Computed values

NiAuZn10 (Imm2)
functional: PET-OMat-S (machine-learned potential)
remark: without LO-TO splitting
highest Γ-point phonon frequency: 209 cm^-1

Be2Hf (P6/mmm, hexagonal), uniaxial strain ∥ [11-20]: +2.25%, transverse dimensions constant
functional: PBEsol
remark: without LO-TO splitting
highest Γ-point phonon frequency: 622 cm^-1

PuOF (P4/nmm, tetragonal)
functional: PET-OMat-S (machine-learned potential)
remark: without LO-TO splitting
highest Γ-point phonon frequency: 427 cm^-1

Pt4In (Imma)
functional: PBEsol
remark: without LO-TO splitting
highest Γ-point phonon frequency: 199 cm^-1

C8O4Te2 (Pnnm, orthorhombic), +3% biaxial strain parallel to (001)
functional: HSE06+D3
remark: without LO-TO splitting
highest Γ-point phonon frequency: 1899 cm^-1

In2B2Al3P7 (R3m, rhombohedral)
functional: PET-OMat-S+D3(BJ) (machine-learned potential)
remark: without LO-TO splitting
highest Γ-point phonon frequency: 732 cm^-1

BeCd2Se2Te (P3m1, trigonal)
functional: PBEsol
remark: without LO-TO splitting
highest Γ-point phonon frequency: 509 cm^-1

Al3In2N5 (Immm), on the lattice of Sc3In2N5
functional: r2SCAN
remark: without LO-TO splitting
highest Γ-point phonon frequency: 622 cm^-1

MgAl2SnO6 (P-3m1, trigonal)
functional: rigid-ion Morse (force field)
remark: doubtful: it relaxed to a cell whose proportions differ from the given one's by over 8%; without LO-TO splitting
highest Γ-point phonon frequency: 935 cm^-1

Pb2BeSTe2 (I4/mmm, tetragonal)
functional: SevenNet-0 (machine-learned potential)
remark: without LO-TO splitting
highest Γ-point phonon frequency: 588 cm^-1

Nb2V3Mo2 (R-3m)
functional: MACE-MPA-0 (machine-learned potential)
remark: without LO-TO splitting
highest Γ-point phonon frequency: 247 cm^-1

tetragonal tungsten bronze K2LaNb5O15 (P4/mbm, tetragonal), -3.6% biaxial strain parallel to (001)
functional: r2SCAN
remark: without LO-TO splitting
highest Γ-point phonon frequency: 996 cm^-1

MgNiN (P4/mmm)
functional: PBEsol
remark: without LO-TO splitting
highest Γ-point phonon frequency: 879 cm^-1

La2Pd2Ag (Cmmm, orthorhombic)
functional: MACE-MPA-0 (machine-learned potential)
remark: without LO-TO splitting
highest Γ-point phonon frequency: 128 cm^-1

RbCoCrF6 (P312, trigonal)
functional: PET-OMat-S (machine-learned potential)
remark: without LO-TO splitting
highest Γ-point phonon frequency: 506 cm^-1

C4H7I2NS2 (Cc, monoclinic)
functional: r2SCAN+D3(BJ)
remark: without LO-TO splitting
highest Γ-point phonon frequency: 3166 cm^-1